We ran ωB97M-V/SMD//B3LYP-D4 with no outer waters on the [Pb(C2H4NO2)(OH)(H2O)] species in an aqueous medium (distorted seesaw, singlet, ligand bound by 1 amine N and 1 carboxyl O; ligand, in any protonation state: glycinate) and found that its IAO charge on Pb is 1.20 e, its intrinsic atomic orbital charge on the glycinate ligand is -0.61 e, its IAO-derived charge of the aquo ligand is 0.08 e, its net IAO charge on coordinated hydroxide is -0.67 e and its most positive IAO partial charge among the hydrogen atoms is 0.420 e.
We ran ωB97M-V/SMD//B3LYP-D4 with no outer waters on aqueous [Pb(C2H7NO)2(H2O)]²⁺ (roughly square pyramidal, singlet, ligand bound by 2 alcohol OH and 2 amine N, protonated at coordinated alcohol O ×2; ligand, in any protonation state: ethanolamine) and found that its IAO charge on Pb is 1.23 e, its mean intrinsic atomic orbital charge per ethanolamine ligand is 0.35 e, its IAO-derived charge of the aquo ligand is 0.08 e and its most positive IAO partial charge among the hydrogen atoms is 0.421 e.